DFT results

1. BHF* on Ir(111): rev-vdW-DF2 shortest B-Ir distance (adsorbate B, surface Ir) 2.06 Å, intra-adsorbate B–H bond length 1.21 Å, intra-adsorbate B–F bond length 1.33 Å